Simulation summary

Compound  Symmetry  Method  Result  experiment
monoclinic KCoSnO4  P21/m  r2SCAN+U  theoretical density 4.72 g/cm^3; energy relative to the most stable decomposition products 25 meV atom⁻¹  -
tetragonal HoCoBS  P4/nmm  DFT (PBE)  theoretical density 7.61 g/cm^3; energy relative to the most stable decomposition products 123 meV atom⁻¹; electronic DOS g(EF) 0.30 per eV per atom  -
Rh8Cd5Sn3  Pm-3m  DFT (r2SCAN)  theoretical density 11.11 g/cm^3; energy relative to the most stable decomposition products -44 meV atom⁻¹; crystal binding energy relative to isolated atoms 4.03 eV atom⁻¹; electronic DOS g(EF) 0.20 per eV per atom  -
SrLaI3  Cmc21  r2SCAN+rVV10  theoretical density 5.36 g/cm^3; crystal binding energy relative to isolated atoms 3.63 eV atom⁻¹  -
NaBiCu2O4  Cmcm  DFT (r2SCAN)  theoretical density 6.74 g/cm^3; energy relative to the most stable decomposition products 52 meV atom⁻¹; crystal binding energy relative to isolated atoms 3.88 eV atom⁻¹  -
monoclinic MgAu2IrO4  P2/m  DFT (r2SCAN)  theoretical density 11.06 g/cm^3; energy relative to the most stable decomposition products 29 meV atom⁻¹; electronic DOS g(EF) 0.50 per eV per atom  -
monoclinic PbNiCo3O8  C2/m  r2SCAN+U  theoretical density 6.36 g/cm^3; energy relative to the most stable decomposition products 78 meV atom⁻¹  -
tetragonal Ag2LaAlS4  I-42m  r2SCAN+rVV10  theoretical density 4.99 g/cm^3; energy relative to the most stable decomposition products 59 meV atom⁻¹; crystal binding energy relative to isolated atoms 4.55 eV atom⁻¹  -
rhombohedral KSmO2  R-3m  hybrid DFT (HSE06)  theoretical density 5.37 g/cm^3; energy relative to the most stable decomposition products -119 meV atom⁻¹  density 5.45 g/cm³ (α-NaFeO2 type, X-ray density)
rhombohedral CuAlF6  R32  DFT (PBE)  theoretical density 3.57 g/cm^3; energy relative to the most stable decomposition products 35 meV atom⁻¹; crystal binding energy relative to isolated atoms 4.13 eV atom⁻¹; electronic DOS g(EF) 0.09 per eV per atom  -
cubic Fe3Rh5  Im-3m  DFT (r2SCAN)  theoretical density 10.32 g/cm^3; energy relative to the most stable decomposition products 105 meV atom⁻¹; crystal binding energy relative to isolated atoms 5.22 eV atom⁻¹; electronic DOS g(EF) 0.91 per eV per atom  -
Ba2CaI3Br3  P3  r2SCAN+rVV10  theoretical density 4.91 g/cm^3; crystal binding energy relative to isolated atoms 3.94 eV atom⁻¹  -
Hf3Pd2Si3  Cmcm  DFT (PBE)  theoretical density 10.37 g/cm^3; energy relative to the most stable decomposition products 34 meV atom⁻¹; crystal binding energy relative to isolated atoms 5.92 eV atom⁻¹; electronic DOS g(EF) 0.37 per eV per atom  -
tetragonal BaAl2Ge2  I4/mmm  DFT (PBE)  theoretical density 4.70 g/cm^3; energy relative to the most stable decomposition products 7 meV atom⁻¹; crystal binding energy relative to isolated atoms 3.65 eV atom⁻¹; electronic DOS g(EF) 0.20 per eV per atom  -
trigonal NaLiSiF6  P321  DFT (r2SCAN)  theoretical density 2.87 g/cm^3; energy relative to the most stable decomposition products 1 meV atom⁻¹; crystal binding energy relative to isolated atoms 4.76 eV atom⁻¹  -
trigonal YScNb2N4  P-3m1  DFT (r2SCAN)  theoretical density 6.80 g/cm^3; energy relative to the most stable decomposition products 15 meV atom⁻¹; crystal binding energy relative to isolated atoms 6.77 eV atom⁻¹  -
triclinic MoRe3O8  P1  DFT (r2SCAN)  theoretical density 9.99 g/cm^3; crystal binding energy relative to isolated atoms 5.95 eV atom⁻¹; electronic DOS g(EF) 0.384 per eV per atom  -
tetragonal GdCr2Si2C  P4/mmm  DFT (r2SCAN)  theoretical density 6.49 g/cm^3; crystal binding energy relative to isolated atoms 5.10 eV atom⁻¹; electronic DOS g(EF) 0.43 per eV per atom  -
Co4NiGa  P-6  DFT (r2SCAN)  theoretical density 9.08 g/cm^3; energy relative to the most stable decomposition products 108 meV atom⁻¹; crystal binding energy relative to isolated atoms 4.43 eV atom⁻¹; electronic DOS g(EF) 0.99 per eV per atom  -
BaFe2Si2O8  P321  r2SCAN+U  theoretical density 3.54 g/cm^3; energy relative to the most stable decomposition products 29 meV atom⁻¹  -
tetragonal CaAu4Al8  I4/mmm  DFT (r2SCAN)  theoretical density 7.65 g/cm^3; energy relative to the most stable decomposition products 197 meV atom⁻¹; crystal binding energy relative to isolated atoms 3.75 eV atom⁻¹; electronic DOS g(EF) 0.30 per eV per atom  -
hexagonal NbHSe2  P63/mmc  optB88-vdW  theoretical density 6.05 g/cm^3  -
cubic Y3Co3Fe2O12  Ia-3d  r2SCAN+U  theoretical density 5.27 g/cm^3; energy relative to the most stable decomposition products 28 meV atom⁻¹  -
monoclinic K5Sc3Mo2S10  C2/m  DFT (r2SCAN)  theoretical density 3.14 g/cm^3; energy relative to the most stable decomposition products 40 meV atom⁻¹; crystal binding energy relative to isolated atoms 4.48 eV atom⁻¹  -
rhombohedral Na3AgS2  R-3c  DFT (r2SCAN)  theoretical density 2.88 g/cm^3; energy relative to the most stable decomposition products 34 meV atom⁻¹; crystal binding energy relative to isolated atoms 3.00 eV atom⁻¹  -
CePt2Si2  P4/nmm  DFT (PBEsol)  theoretical density 11.29 g/cm^3; electronic DOS g(EF) 0.69 per eV per atom  -
tetragonal ScCo2B2  I4/mmm  DFT (r2SCAN)  theoretical density 6.07 g/cm^3; crystal binding energy relative to isolated atoms 5.73 eV atom⁻¹; electronic DOS g(EF) 0.363 per eV per atom  -
YIr2Ga2  P4/nmm  DFT (PBE)  theoretical density 11.10 g/cm^3; energy relative to the most stable decomposition products -8 meV atom⁻¹; crystal binding energy relative to isolated atoms 5.53 eV atom⁻¹; electronic DOS g(EF) 0.45 per eV per atom  -
tetragonal PdB2S4  I4/m  r2SCAN+rVV10  theoretical density 3.76 g/cm^3; crystal binding energy relative to isolated atoms 4.67 eV atom⁻¹  -
monoclinic Nb3F14  C2/m  DFT (r2SCAN)  theoretical density 3.82 g/cm^3; energy relative to the most stable decomposition products 1 meV atom⁻¹; crystal binding energy relative to isolated atoms 5.17 eV atom⁻¹  -
orthorhombic Gd3CuSi3  Imm2  DFT (r2SCAN)  theoretical density 6.99 g/cm^3; energy relative to the most stable decomposition products 7 meV atom⁻¹; crystal binding energy relative to isolated atoms 5.05 eV atom⁻¹; electronic DOS g(EF) 0.24 per eV per atom  -
rhombohedral CaZr(BO3)2 (calcium zirconium borate)  R-3  DFT (r2SCAN)  theoretical density 3.64 g/cm^3; energy relative to the most stable decomposition products 9 meV atom⁻¹; crystal binding energy relative to isolated atoms 6.89 eV atom⁻¹  -